compound, symmetry, theory, bulk modulus K [GPa]
Al8B4C3, "R-3c, No. 167", DFT (r2SCAN), 159
CuBe3AlO5, "P3m1, No. 156", DFT (r2SCAN), 210
Cs2PtO2, "I4/mmm, No. 139", r²SCAN+rVV10, 28
ordered Hg0.25Zn0.75S, "Pmn2_1, No. 31", DFT (r2SCAN), 73